First-principles data

YZrCN [P4/mmm, #123]
functional: DFT-r2SCAN
mean atomic volume: 13.8 Å3/atom

ThAuSn intermetallic [P63/mmc, #194]
functional: DFT-r2SCAN
magnetization M: 0.00 μB per atom